{"formula": "Cu6GaSb", "sg": "Pmm2", "case": "under 10 GPa pressure", "xc": "r2SCAN meta-GGA", "lattice parameter a [Å]": 4.146, "unit cell dimension b [Å]": 5.329, "c lattice constant [Å]": 4.510, "mass density [g cm⁻³]": 9.544, "mean nearest-neighbour (NN) spacing [Å]": 2.532, "minimum distance from Ga to its nearest neighbors [Å]": 2.534}
{"formula": "WCo2Ni", "sg": "I-4m2", "xc": "DFT (PBEsol)", "cell volume per atom [Å^3/atom]": 11.3}
{"formula": "TlYbBr3", "sg": "Pm-3m", "xc": "MACE-MPA-0 (machine-learned potential)", "remark": "without LO-TO splitting", "top zone-centre optical mode [1/cm]": 155}
{"formula": "C24H15BiF6O8S8", "sg": "P-1", "xc": "HSE06+D3(BJ)", "computed Eg^dir [eV]": 0.802}
{"formula": "Ca3Cr2O7", "sg": "I4/mmm", "xc": "CHGNet 0.3.0 (machine-learned potential)", "remark": "not the ground state; without LO-TO splitting", "top zone-centre optical mode [1/cm]": 518}
{"formula": "TiTa2NiSi4", "sg": "Pmm2", "case": "under 6 GPa pressure", "xc": "BEEF-vdW", "electronic density of states near the Fermi level (within about 0.2 eV) [states/eV per atom]": 0.673}
{"formula": "Na3VTe4", "sg": "P-43m", "xc": "HSE06 hybrid DFT", "me* [mₑ]": 2.80}
{"formula": "TiW2", "sg": "P63/mmc", "xc": "r²SCAN+rVV10", "cell volume per atom [Å^3/atom]": 17.0}
{"formula": "high-pressure clinoenstatite (MgSiO3)", "sg": "C2/c", "xc": "WC", "computed VBM–CBM gap [eV]": 4.70, "lab value": "MgSiO3 (enstatite, Pbca): band gap = 8.8 eV (300 K, normal-incidence specular reflectance)"}
{"formula": "GaScN2", "sg": "P-3m1", "case": "on the lattice of GaAlN2", "xc": "DFT-LDA", "computed Eg^dir [eV]": 2.229}
{"formula": "TiNi2In", "sg": "P4/mmm", "xc": "PBEsol+DMFT", "maximum long-time d-shell magnetic moment in the paramagnetic phase [μB]": 0.093, "largest equal-time local magnetic moment of any d shell [μB]": 1.609, "quasiparticle mass renormalisation": 1.249}
{"formula": "ordered HfIrCoGa0.5Al0.5", "sg": "P-4m2", "case": "-2.4% biaxial strain parallel to (001)", "xc": "PBEsol+DMFT", "maximum long-time d-shell magnetic moment in the paramagnetic phase [μB]": 0.606, "largest equal-time local magnetic moment of any d shell [μB]": 1.493, "quasiparticle mass renormalisation": 1.936}